Computed values

| compound | space group | system | method | result |
|---|---|---|---|---|
| S2 Ti1 | P63mc | - | r2SCAN+D3(BJ) | lowest optical phonon at the zone centre (negative if imaginary) 29.40 cm⁻¹ |
| Br1 Cl1 I1 Li3 | Cc | +1.5% biaxial strain parallel to (100), zero out-of-plane strain | r2SCANh | calculated band gap 5.6 eV |